Formula & Symmetry & Theory & Remark & Formation energy per atom [eV atom⁻¹] \\
\hline
orthorhombic Be$_2$HgSSe$_2$ & Cmc2$_1$ & DFT-HSE06 & - & -0.74 \\
B4N3P & Pm & DFT-r2SCAN & - & -0.64 \\
Ba2CdO3 & P-3m1 & optB88-vdW & - & -2.40 \\
rhombohedral Ni$_5$Sn & R32 & mBEEF & doubtful: it includes the strain energy of another functional's geometry & -0.04 \\
orthorhombic CsAuCuTe$_2$ & Cmme & MACE-MPA-0 (machine-learned potential) & - & -0.45 \\
orthorhombic BaAg$_2$ZnSn & Imm2 & PET-OMat-S (machine-learned potential) & - & -0.29 \\
monoclinic LiY$_2$RuO$_6$ & P2$_1$/c & DFT-PBEsol & not the ground state & -2.58 \\
stannite Cu$_2$ZnSiTe$_4$ & - & DFT-r2SCAN & - & -0.23 \\